Relaxed structures from a DFT study of the reaction O-H* + Si2Cl6 + NMe3 → O-Si(SiCl3)Cl2* + NMe3·HCl (first ligand exchange; SiCl3 = trichlorosilyl) on α-cristobalite SiO2(101) with 4.9 single silanols per nm²

They can include metastable forms, forms that only their symmetry keeps from distorting, and reference structures, such as a clean host or a free molecule. Many lattices were held, and may come from another functional. Learned potentials proposed many of the starting structures, and made any amorphous part.

A slab (3 C, 6 Cl, 25 H, 1 N, 64 O and 34 Si atoms), relaxed in r2SCAN+rVV10 with the first 40 atoms held:
133
Lattice="12.8567 0 0 -2.0524 12.6918 0 0 0 27.5" pbc="T T F"
H 7.08 2.814 6
H 3.353 5.987 6
H -0.375 9.16 6
H 8.755 12.333 6
H 1.73 0.184 6.474
H 10.859 3.357 6.474
H 7.132 6.53 6.474
H 3.405 9.703 6.474
O 5.86 1.102 7.332
O 2.133 4.275 7.332
O 11.262 7.448 7.332
O 7.535 10.621 7.332
Si 6.589 2.542 7.355
Si 2.862 5.715 7.355
Si -0.866 8.888 7.355
Si 8.264 12.061 7.355
Si 2.254 0.294 7.843
O 9.266 0.518 7.774
Si 11.383 3.467 7.843
O 5.539 3.691 7.774
Si 7.656 6.64 7.843
O 1.812 6.864 7.774
Si 3.929 9.813 7.843
O 10.942 10.037 7.774
O 0 2.816 7.898
O 9.129 5.989 7.898
O 5.402 9.162 7.898
O 1.675 12.335 7.898
Si 5.232 0.017 8.345
O 2.383 1.84 8.29
Si 1.505 3.19 8.345
O 11.512 5.013 8.29
Si 10.634 6.363 8.345
O 7.785 8.186 8.29
Si 6.907 9.536 8.345
O 4.058 11.358 8.29
O 7.806 2.577 8.414
O 4.078 5.75 8.414
O 0.351 8.923 8.414
O 9.48 12.096 8.414
Si 9.107 1.72 8.851
O 10.408 2.677 8.865
Si 5.379 4.891 8.852
O 6.679 5.849 8.865
Si 1.651 8.064 8.852
O 2.954 9.02 8.868
Si 10.783 11.239 8.854
O -0.774 12.197 8.866
O 5.242 0.673 9.816
O 1.531 3.845 9.819
O 10.649 7.012 9.823
O 6.896 10.169 9.832
O 8.932 1.141 10.349
O 5.194 4.291 10.341
O 1.447 7.475 10.343
O 10.613 10.66 10.355
O 0.029 2.216 11.223
O 1.734 11.716 11.249
Si 4.571 0.445 11.259
Si 0.838 3.62 11.25
O 9.137 5.413 11.254
Si 9.962 6.807 11.263
O 5.431 8.584 11.331
Si 6.227 9.995 11.293
O 3.542 1.653 11.58
O -0.175 4.837 11.567
O 8.98 8.045 11.59
O 5.245 11.236 11.607
Si 9.388 1.403 11.88
Si 5.652 4.538 11.877
Si 1.924 7.698 11.876
Si 11.074 10.915 11.889
O 3.384 7.071 12.128
O 10.85 0.785 12.184
O 9.523 2.98 12.2
O 7.119 3.929 12.166
O 5.774 6.113 12.192
O 2.046 9.269 12.217
O -0.318 10.311 12.19
O -1.67 12.492 12.212
O 5.723 0.485 12.384
Si 12.403 1.169 12.368
O 1.984 3.629 12.394
Si 8.663 4.336 12.376
O 11.12 6.806 12.397
Si 4.923 7.472 12.402
O 7.413 10.019 12.4
Si 1.244 10.658 12.38
Si 3.317 2.771 12.734
Si -0.411 5.94 12.73
Si 8.737 9.16 12.742
O 8.323 0.671 12.847
O 4.584 3.773 12.827
O 0.859 6.935 12.831
O 10.002 10.165 12.843
Si 5.005 12.337 12.787
O -0.191 1.841 13.834
O 8.914 4.972 13.856
O 5.09 8.018 13.918
O 1.539 11.299 13.855
H 0.735 1.835 14.126
O -0.764 5.203 14.141
H 2.48 11.319 14.108
O 2.958 2.054 14.155
H 9.835 4.958 14.158
H 5.987 8.23 14.207
O 8.407 8.444 14.169
O 4.716 11.659 14.206
H -0.355 4.345 14.31
H 3.395 1.223 14.375
H 8.818 7.592 14.353
H 8.016 12.271 14.691
H 5.43 11.749 14.971
Cl -0.711 8.661 15.201
H 7.9 10.647 15.402
H 8.608 1.331 15.477
C 7.815 11.715 15.609
Cl -1.279 11.928 15.555
Cl 2.939 9.299 16.048
N 6.462 12.019 16.083
C 8.379 0.755 16.376
Si -0.543 10.254 16.443
H 8.57 11.988 16.362
H 7.351 0.967 16.678
Cl 2.28 12.475 16.847
H 6.171 10.151 16.99
Si 1.705 10.524 17.088
H 9.06 1.065 17.183
C 6.129 11.209 17.254
H 5.115 11.447 17.584
Cl 11.19 9.898 18.109
H 6.826 11.397 18.085
Cl 1.884 10.078 19.07

A slab (5 Cl, 15 H, 64 O and 34 Si atoms), relaxed in r2SCAN+rVV10 with the first 40 atoms held:
118
Lattice="12.8567 0 0 -2.0524 12.6918 0 0 0 27.5" pbc="T T F"
H 7.08 2.814 6
H 3.353 5.987 6
H -0.375 9.16 6
H 8.755 12.333 6
H 1.73 0.184 6.474
H 10.859 3.357 6.474
H 7.132 6.53 6.474
H 3.405 9.703 6.474
O 5.86 1.102 7.332
O 2.133 4.275 7.332
O 11.262 7.448 7.332
O 7.535 10.621 7.332
Si 6.589 2.542 7.355
Si 2.862 5.715 7.355
Si -0.866 8.888 7.355
Si 8.264 12.061 7.355
Si 2.254 0.295 7.843
O 9.267 0.518 7.773
Si 11.383 3.467 7.843
O 5.539 3.691 7.773
Si 7.656 6.64 7.843
O 1.812 6.864 7.773
Si 3.929 9.813 7.843
O 10.941 10.037 7.773
O 0 2.816 7.898
O 9.129 5.989 7.898
O 5.402 9.162 7.898
O 1.675 12.335 7.898
Si 5.232 0.017 8.345
O 2.383 1.84 8.29
Si 1.505 3.19 8.345
O 11.512 5.013 8.29
Si 10.634 6.363 8.345
O 7.785 8.186 8.29
Si 6.907 9.536 8.345
O 4.058 11.358 8.29
O 7.806 2.577 8.414
O 4.078 5.75 8.414
O 0.351 8.923 8.414
O 9.481 12.096 8.414
Si 10.776 11.239 8.849
Si 9.107 1.72 8.853
O 10.409 2.676 8.864
Si 5.379 4.893 8.853
O 6.681 5.849 8.865
Si 1.652 8.064 8.853
O 2.952 9.024 8.867
O -0.772 12.188 8.868
O 5.236 0.627 9.844
O 1.531 3.836 9.82
O 10.664 7.012 9.821
O 6.926 10.186 9.819
O 1.467 7.476 10.349
O 10.537 10.664 10.339
O 8.929 1.146 10.352
O 5.193 4.317 10.353
O 0.112 2.139 11.232
O 9.208 5.34 11.221
O 5.45 8.53 11.218
Si 4.604 0.418 11.313
Si 0.865 3.574 11.261
Si 9.99 6.758 11.259
Si 6.248 9.942 11.258
O 1.722 11.713 11.326
O -0.174 4.765 11.594
O 8.967 7.958 11.597
O 5.24 11.154 11.601
O 3.607 1.643 11.651
Si 9.411 1.365 11.885
Si 5.681 4.546 11.882
Si 1.935 7.676 11.887
Si 11.03 10.848 11.867
O -0.36 10.191 12.037
O 10.884 0.751 12.129
O 7.149 3.928 12.133
O 3.414 7.091 12.146
O 5.805 6.116 12.236
O 9.535 2.933 12.255
O 2.027 9.248 12.261
O -1.663 12.406 12.265
O 5.769 0.416 12.432
Si 12.434 1.108 12.374
O 2.027 3.622 12.383
Si 8.697 4.307 12.369
O 11.152 6.772 12.387
Si 4.961 7.486 12.366
O 7.409 9.944 12.383
Si 1.164 10.601 12.35
Si -0.394 5.892 12.741
Si 8.721 9.076 12.747
O 8.356 0.597 12.831
Si 3.357 2.789 12.773
O 4.629 3.785 12.848
O 0.887 6.878 12.828
O 9.993 10.073 12.834
Si 5.057 12.258 12.78
O -0.188 1.802 13.831
O 8.925 5.005 13.826
O 5.198 8.176 13.823
O 1.301 11.22 13.851
H 6.113 8.17 14.147
H 0.712 1.748 14.184
O 2.971 2.143 14.214
H 9.828 4.952 14.172
O -0.751 5.174 14.159
O 8.353 8.353 14.159
O 4.879 11.548 14.22
H -0.377 4.3 14.322
H 8.742 7.488 14.335
H 4.892 10.585 14.266
H 3.582 1.555 14.673
Si 1.436 10.87 15.42
Cl -1.146 8.457 15.453
Cl 2.741 9.343 15.729
Cl 10.84 11.653 15.826
Si -0.627 10.241 16.293
Cl 2.105 12.554 16.368
Cl -0.519 10.026 18.31

A slab (5 Cl, 15 H, 64 O and 34 Si atoms), relaxed in r2SCAN+rVV10 with the first 40 atoms held:
118
Lattice="12.8567 0 0 -2.0524 12.6918 0 0 0 27.5" pbc="T T F"
H 7.08 2.814 6
H 3.353 5.987 6
H -0.375 9.16 6
H 8.755 12.333 6
H 1.73 0.184 6.474
H 10.859 3.357 6.474
H 7.132 6.53 6.474
H 3.405 9.703 6.474
O 5.86 1.102 7.332
O 2.133 4.275 7.332
O 11.262 7.448 7.332
O 7.535 10.621 7.332
Si 6.589 2.542 7.355
Si 2.862 5.715 7.355
Si -0.866 8.888 7.355
Si 8.264 12.061 7.355
Si 2.254 0.295 7.843
O 9.267 0.518 7.773
Si 11.383 3.467 7.843
O 5.539 3.691 7.773
Si 7.656 6.64 7.843
O 1.812 6.864 7.773
Si 3.929 9.813 7.843
O 10.941 10.037 7.773
O 0 2.816 7.898
O 9.129 5.989 7.898
O 5.402 9.162 7.898
O 1.675 12.335 7.898
Si 5.232 0.017 8.345
O 2.383 1.84 8.29
Si 1.505 3.19 8.345
O 11.512 5.013 8.29
Si 10.634 6.363 8.345
O 7.785 8.186 8.29
Si 6.907 9.536 8.345
O 4.058 11.358 8.29
O 7.806 2.577 8.414
O 4.078 5.75 8.414
O 0.351 8.923 8.414
O 9.481 12.096 8.414
Si 9.109 1.723 8.848
O 10.409 2.678 8.864
Si 5.378 4.892 8.854
O 6.68 5.848 8.865
Si 1.649 8.066 8.855
O 2.955 9.019 8.867
Si 10.778 11.237 8.852
O -0.773 12.19 8.867
O 5.248 0.637 9.835
O 1.536 3.833 9.823
O 10.667 7.013 9.819
O 6.918 10.157 9.835
O 5.185 4.307 10.348
O 10.553 10.666 10.346
O 8.941 1.154 10.35
O 1.438 7.507 10.357
O 0.113 2.146 11.239
O 9.18 5.362 11.211
Si 4.581 0.393 11.28
Si 0.872 3.577 11.266
Si 9.983 6.769 11.254
O 5.466 8.523 11.303
Si 6.266 9.928 11.291
O 1.732 11.675 11.273
O 3.572 1.609 11.613
O -0.165 4.769 11.598
O 8.974 7.982 11.586
O 5.263 11.159 11.608
Si 9.432 1.398 11.875
Si 5.667 4.522 11.882
Si 1.92 7.68 11.895
Si 11.056 10.851 11.875
O 10.89 0.769 12.147
O 7.144 3.914 12.118
O 3.39 7.055 12.094
O -0.334 10.207 12.052
O 9.548 2.964 12.243
O 5.778 6.086 12.254
O 2.035 9.239 12.325
O -1.654 12.414 12.265
O 5.749 0.412 12.402
Si 12.446 1.114 12.383
O 2.033 3.611 12.393
Si 8.683 4.323 12.359
O 11.139 6.763 12.386
Si 4.924 7.451 12.402
O 7.432 9.955 12.411
Si 1.193 10.614 12.378
Si -0.403 5.891 12.745
Si 5.061 12.306 12.723
O 8.356 0.637 12.813
Si 3.349 2.74 12.754
O 4.628 3.728 12.838
O 0.871 6.884 12.839
Si 8.749 9.079 12.761
O 10.016 10.083 12.847
O -0.17 1.799 13.843
O 8.901 5.024 13.816
O 1.359 11.348 13.825
O 5.038 8.064 13.896
H 0.741 1.762 14.175
O 2.992 2.029 14.176
H 9.795 4.951 14.181
O -0.765 5.165 14.158
H 8.701 7.403 14.247
H 5.916 8.255 14.25
O 8.441 8.33 14.168
O 4.905 11.598 14.173
H -0.387 4.292 14.321
H 3.42 1.187 14.371
H 1.808 10.878 14.535
Cl 6.633 2.481 15.341
Cl 9.826 1.598 15.705
Si 5.198 11.738 15.749
Si 7.916 1.216 16.298
Cl 6.602 10.382 16.309
Cl 3.439 11.335 16.721
Cl 7.777 1.492 18.307

A slab (5 Cl, 15 H, 64 O and 34 Si atoms), relaxed in r2SCAN+rVV10 with the first 40 atoms held:
118
Lattice="12.8567 0 0 -2.0524 12.6918 0 0 0 27.5" pbc="T T F"
H 7.08 2.814 6
H 3.353 5.987 6
H -0.375 9.16 6
H 8.755 12.333 6
H 1.73 0.184 6.474
H 10.859 3.357 6.474
H 7.132 6.53 6.474
H 3.405 9.703 6.474
O 5.86 1.102 7.332
O 2.133 4.275 7.332
O 11.262 7.448 7.332
O 7.535 10.621 7.332
Si 6.589 2.542 7.355
Si 2.862 5.715 7.355
Si -0.866 8.888 7.355
Si 8.264 12.061 7.355
Si 2.254 0.294 7.843
O 9.266 0.518 7.774
Si 11.383 3.467 7.843
O 5.539 3.691 7.774
Si 7.656 6.64 7.843
O 1.812 6.864 7.774
Si 3.929 9.813 7.843
O 10.942 10.037 7.774
O 0 2.816 7.898
O 9.129 5.989 7.898
O 5.402 9.162 7.898
O 1.675 12.335 7.898
Si 5.232 0.017 8.345
O 2.383 1.84 8.29
Si 1.505 3.19 8.345
O 11.512 5.013 8.29
Si 10.634 6.363 8.345
O 7.785 8.186 8.29
Si 6.907 9.536 8.345
O 4.058 11.358 8.29
O 7.806 2.577 8.414
O 4.078 5.75 8.414
O 0.351 8.923 8.414
O 9.48 12.096 8.414
Si 10.776 11.239 8.848
Si 9.108 1.719 8.853
O 10.409 2.676 8.865
Si 5.379 4.893 8.853
O 6.681 5.849 8.866
Si 1.652 8.064 8.853
O 2.952 9.024 8.868
O -0.772 12.188 8.869
O 5.24 0.628 9.844
O 1.53 3.835 9.822
O 10.66 7.013 9.821
O 6.928 10.188 9.818
O 8.93 1.14 10.349
O 1.468 7.478 10.349
O 10.539 10.661 10.337
O 5.196 4.316 10.353
O 0.11 2.145 11.24
O 9.213 5.342 11.23
O 5.462 8.527 11.219
Si 4.608 0.418 11.313
Si 0.868 3.577 11.265
Si 9.993 6.761 11.264
Si 6.253 9.942 11.258
O 1.726 11.712 11.324
O -0.166 4.771 11.604
O 8.972 7.962 11.61
O 5.241 11.15 11.603
O 3.611 1.643 11.652
Si 9.417 1.359 11.88
Si 5.689 4.542 11.882
Si 1.944 7.677 11.885
Si 11.039 10.848 11.861
O -0.352 10.187 12.03
O 10.889 0.741 12.124
O 7.156 3.922 12.129
O 3.422 7.089 12.137
O 9.544 2.927 12.243
O 5.812 6.112 12.237
O 2.039 9.248 12.261
Si 1.17 10.598 12.347
O -1.65 12.407 12.254
O 5.772 0.413 12.433
Si 12.438 1.104 12.374
O 2.033 3.621 12.385
Si 8.704 4.298 12.37
O 11.159 6.779 12.387
Si 4.969 7.482 12.364
O 7.415 9.95 12.382
Si -0.386 5.902 12.745
O 8.36 0.597 12.829
Si 3.363 2.789 12.774
O 4.637 3.782 12.849
O 0.898 6.884 12.831
Si 8.728 9.087 12.752
O 10.003 10.08 12.835
Si 5.063 12.258 12.781
O -0.191 1.78 13.839
O 8.928 4.974 13.835
O 5.197 8.169 13.823
O 1.302 11.216 13.849
H 0.71 1.728 14.191
O 2.98 2.144 14.216
H 9.832 4.929 14.179
O -0.748 5.199 14.17
H 6.109 8.165 14.153
O 8.355 8.383 14.172
O 4.896 11.55 14.224
H 4.869 10.587 14.266
H -0.329 4.355 14.372
H 8.795 7.555 14.396
H 3.595 1.557 14.673
Si 1.44 10.871 15.419
Cl -1.123 8.446 15.455
Cl 2.751 9.349 15.731
Cl 10.839 11.636 15.836
Si -0.618 10.234 16.296
Cl 2.106 12.559 16.364
Cl -0.499 10.019 18.312

A slab (5 Cl, 15 H, 64 O and 34 Si atoms), relaxed in r2SCAN+rVV10 with the first 40 atoms held:
118
Lattice="12.8567 0 0 -2.0524 12.6918 0 0 0 27.5" pbc="T T F"
H 7.08 2.814 6
H 3.353 5.987 6
H -0.375 9.16 6
H 8.755 12.333 6
H 1.73 0.184 6.474
H 10.859 3.357 6.474
H 7.132 6.53 6.474
H 3.405 9.703 6.474
O 5.86 1.102 7.332
O 2.133 4.275 7.332
O 11.262 7.448 7.332
O 7.535 10.621 7.332
Si 6.589 2.542 7.355
Si 2.862 5.715 7.355
Si -0.866 8.888 7.355
Si 8.264 12.061 7.355
Si 2.254 0.294 7.843
O 9.266 0.518 7.774
Si 11.383 3.467 7.843
O 5.539 3.691 7.774
Si 7.656 6.64 7.843
O 1.812 6.864 7.774
Si 3.929 9.813 7.843
O 10.942 10.037 7.774
O 0 2.816 7.898
O 9.129 5.989 7.898
O 5.402 9.162 7.898
O 1.675 12.335 7.898
Si 5.232 0.017 8.345
O 2.383 1.84 8.29
Si 1.505 3.19 8.345
O 11.512 5.013 8.29
Si 10.634 6.363 8.345
O 7.785 8.186 8.29
Si 6.907 9.536 8.345
O 4.058 11.358 8.29
O 7.806 2.577 8.414
O 4.078 5.75 8.414
O 0.351 8.923 8.414
O 9.48 12.096 8.414
Si 1.648 8.066 8.849
Si 10.778 11.238 8.847
Si 9.108 1.722 8.851
O 10.41 2.677 8.867
Si 5.376 4.892 8.852
O 6.68 5.846 8.867
O 2.955 9.019 8.869
O -0.772 12.19 8.868
O 5.271 0.643 9.832
O 1.529 3.83 9.827
O 10.678 7.002 9.824
O 6.927 10.152 9.84
O 5.164 4.312 10.345
O 1.426 7.493 10.341
O 10.56 10.648 10.334
O 8.934 1.155 10.354
Si 4.645 0.382 11.291
O 0.176 2.127 11.28
Si 0.914 3.567 11.295
O 9.242 5.333 11.251
Si 10.053 6.734 11.282
O 5.562 8.478 11.333
Si 6.334 9.898 11.318
O 1.833 11.646 11.285
O 3.614 1.566 11.65
O 9.031 7.931 11.644
O -0.124 4.745 11.667
O 5.305 11.095 11.676
Si -1.732 10.829 11.839
Si 9.475 1.359 11.868
Si 5.706 4.471 11.862
Si 1.977 7.649 11.853
O 7.185 3.842 11.999
O 3.448 6.994 11.966
O -0.266 10.163 11.964
O 10.936 0.714 12.066
O -1.586 12.385 12.234
O 9.581 2.916 12.281
O 5.822 6.024 12.3
O 2.111 9.203 12.29
Si 1.251 10.57 12.34
O 5.829 0.411 12.396
Si 12.481 1.067 12.38
O 2.108 3.6 12.385
Si 8.704 4.269 12.352
O 11.221 6.734 12.394
Si 4.962 7.393 12.37
O 7.53 9.942 12.404
O 8.435 0.576 12.831
Si 3.399 2.715 12.775
O 4.7 3.674 12.847
Si -0.313 5.891 12.806
O 0.97 6.875 12.846
Si 8.841 9.068 12.773
O 10.118 10.061 12.844
Si 5.114 12.277 12.752
O 8.9 4.873 13.848
O 5.076 8.082 13.835
O 1.38 11.296 13.795
O -0.245 1.675 13.876
H 8.68 5.799 14.012
H 0.644 1.846 14.213
O 3.043 2.041 14.211
O 8.648 8.264 14.174
O 4.933 11.621 14.228
O -0.461 5.275 14.29
H 3.512 1.234 14.451
H 11.609 4.751 14.473
H 4.801 7.586 14.609
H 1.225 10.765 14.58
H 8.36 8.764 14.943
Cl 8.58 11.687 15.364
Cl 9.407 2.066 15.731
Si 5.058 11.976 15.788
Si 9.222 0.133 16.315
Cl 5.682 0.655 16.307
Cl 4.744 10.264 16.85
Cl 9.523 0.006 18.325
